Calculated properties

Compound  Space group  System  Functional  Calculated smallest direct gap [eV]
YSiTe₃  P3̄1m  nanosheet, 3 layers  HSE06+D3  1.716
Zn₂CdMgTe₄  P3m1  (112̄0) slab, 8.8 Å film  hybrid DFT (HSE06)  2.865